When B on a lattice site complexed with a Ni interstitial (B<sub>Si</sub>–Ni<sub>i</sub>) in c-Si (charge 0, spin 1/2, about Cs symmetry, nucleus: Ni with 1 B at 2.10 Å and 7 Si at 2.44 to 2.77 Å, part of the defect and with the most spin) is calculated with PBEsol on HSE06 geometries (remark: not checked against measurements; another electronic state than HSE06's), the eQV_zz/h for ⁶¹Ni is -2.27 MHz.